Within GGA-PBEsol, triclinic TiAlBr₅Cl in P1 (remark: doubtful: the cells may differ in a second way, such as a distortion that only some of them made, so their differences needn't come from the stated change) is found to have a mixing energy relative to TiAlBr₆ and TiAlCl₆ in the R3̄ structure of 5.485 meV per atom.